First-principles data

* (001) rock salt magnesium monosulfide surface (space group Fm-3m, cubic), t_film = 7.8 Å: PBEsol surface energy σ 0.51 J m⁻²
* AgZn2InSe4 (space group P1, triclinic), tin incorporated on the indium sublattice, sublattice concentration 1/4: r²SCAN (remark: doubtful: the moment doesn't fit the electron count, so bands are partly filled on this k-mesh) computed energy separation between the highest filled and lowest empty states 0.000 eV
* Ge5SiAsP5 (space group Cm): PBEsol+D3(BJ) orientationally averaged effective hole mass (harmonic average) 0.262 m_0
* (001) Cu3Al2 surface (space group C2/m, monoclinic), t_film = 5.2 Å: LDA density of states within about 0.2 eV of the Fermi energy 0.339 states/eV per atom
* TaNbN (space group P3m1): MACE-MPA-0 (machine-learned potential) bulk elastic modulus 268 GPa
* Nb4CN4 (space group I4/m, tetragonal): PBE ΔEf -0.89 eV atom⁻¹
* rhombohedral tungsten(IV) sulfide, atomically thin sheet, 1-layer: GLLB-SC orientationally averaged effective hole mass (harmonic average) 0.411 m_0
* InGaAl2O6 (space group Cm, monoclinic): revPBE average volume per atom 11.4 Å^3/atom
* SiGe5N8 (space group Pm, monoclinic): PBEsol lattice parameter along the a axis 8.008 Å, b-axis lattice constant 3.067 Å, lattice constant c 8.023 Å
* (001) MnP-type nickel monogermanide surface, t_film = 5.8 Å: PBEsol (remark: doubtful: it includes the strain energy of another functional's geometry) surface energy σ 1.70 J m⁻²
* LaY2AlO6 (space group R3, rhombohedral), strontium incorporated on the yttrium sublattice (site 1 of 2), sublattice concentration 1/6: r²SCAN computed maximum bandgap in the neighbourhood of the Fermi energy 4.458 eV, computed energy separation between the highest filled and lowest empty states 0.057 eV
* (110) C49 zirconium disilicide surface, t_film = 7.1 Å: PBEsol work function Φ 3.15 eV; vs measured: ZrSi2 (Cmcm): work function 3.9 eV (approximate mid-value of reported values)
* RuPd2NiGe2 (space group P-4m2, tetragonal), neutral nickel-site vacancy, cell size N_atoms = 24: PBEsol density of states within about 0.4 eV of the Fermi energy 0.533 states/eV per atom
* tungsten(IV) telluride (WTe2), selenium incorporated on the tellurium sublattice in a sheet, sublattice concentration 1/24: HSEsol EA 3.39 eV
* hafnium(IV) silicate (HfSiO4) (space group F-43m, cubic), (110) face, t_film = 11.7 Å: r²SCAN ionisation energy 5.61 eV
* (10-10) MgZnO2 surface (space group R-3m, rhombohedral), t_film = 3.5 Å: SevenNet-0 (machine-learned potential) surface energy σ 1.43 J m⁻²